compound; space group; system; method; remark; result
MnGa2Al6; P-62m; -; PET-OMat-S (machine-learned potential); without LO-TO splitting; top zone-centre optical mode 314 cm^-1
Ca3Hf2S7; No. 139; -; MACE-MPA-0 (machine-learned potential); without LO-TO splitting; top zone-centre optical mode 402 cm^-1
In3Ir4Pb3; No. 10; -; r²SCAN; -; K_0 129 GPa
BaO9Zr4; No. 59; -; r²SCAN; -; atomic volume 15.5 Å³ per atom
CMoSi2TaY2; No. 8; -; GGA-PBEsol; -; formation enthalpy -0.65 eV/atom
F6RhTl2; No. 225; -3% uniaxial strain along [110], other dimensions held; r²SCAN; doubtful; average DOS within approximately ±0.2 eV of the Fermi level 0.304 states/eV per atom
Co4N (tetracobalt nitride); No. 221; +1.5% biaxial strain in the (001) plane; GGA-PBEsol; -; "calculated density 8.135 g cm⁻³; avg. NN distance r_NN 2.000 angstrom; minimum first-shell coordination distance d_min of Co 1.824 angstrom; d_max from Co to its first coordination shell 2.643 angstrom; out-of-plane strain normal to (001) -0.914 %"
Mg2HfPO6; R3; -; SevenNet-0 (machine-learned potential); -; formation enthalpy -2.54 eV/atom
AlCl6Ni; No. 12; +3% biaxial strain in the (100) plane; r2SCAN+rVV10; -; "maximum spin magnetic moment on a single atom 0.878 Bohr magnetons; elastic strain energy 10.30 meV/atom; average in-plane stress (tensile positive) 2.695 GPa"
AgAu7CuSn3; No. 44; -2.4% uniaxial strain along [010]; HISS; -; average DOS within approximately ±0.4 eV of the Fermi level 0.263 states/eV per atom
AlB5V4; No. 38; at 4.5 GPa; LDA (VWN); -; average DOS within approximately ±0.2 eV of the Fermi level 0.463 states/eV per atom
B2CuGeO6; No. 148; -; r²SCAN; -; magnetization M 0.10 μB/atom